Computed values

According to r²SCAN+SOC, the (110) surface of Y3Au2Ga (space group P4/mmm) (5.0 Å film) has a work function of 3.40 eV.

According to EV93, tetragonal NiY₂N₂ (110) (space group I4/mmm, tetragonal) (film thickness 9.7 Å) has a work function of 2.31 eV.

At the DFT (PBEsol) level, trigonal AlTaSi (0001) (space group P3₂12, trigonal) (film thickness 11.2 Å) shows a work function of 4.05 eV.

At the HSEsol level, the (10-10) surface of Ta2Ni3Zn (space group P63/mmc) (8.4 Å film) shows a work function of 4.40 eV.

According to rev-vdW-DF2, hexagonal Au₅Ba (101̄0) (space group P6/mmm, hexagonal) (film thickness 16.0 Å) has a work function of 4.75 eV.

According to v2-sregTM, orthorhombic InZn₃ (001) (space group Cmcm, orthorhombic) (film thickness 8.4 Å) has a work function of 4.41 eV.

According to r2SCAN meta-GGA, rhombohedral CrTi₃N₄ (112̄0) (space group R3̄m, rhombohedral) (film thickness 5.9 Å) (remark: doubtful) has a work function of 3.61 eV.

At the r²SCAN+SOC level, tetragonal MoWGe₄ (110) (space group P4/mmm, tetragonal) (film thickness 9.3 Å) shows a work function of 4.35 eV.

At the r2SCAN meta-GGA level, tetragonal Ni₂PdPt₂Fe₅ (110) (space group P4/mmm, tetragonal) (film thickness 5.6 Å) shows a work function of 4.78 eV.

According to r2SCAN meta-GGA, a (100) film of BaPt4Si4 (about 13 Å thick (on the ordered crystal's own axes), with Cu for the outermost Pt) has a work function of 4.06 eV.

According to DFT (PBEsol), tetragonal Pt₅Fe₄V (110) (space group P4/mmm, tetragonal) (film thickness 7.6 Å) (remark: doubtful) has a work function of 4.99 eV.

According to DFT (PBEsol), the (110) surface of Mo2RhNi (space group Pmmm) (4.4 Å film) has a work function of 4.96 eV.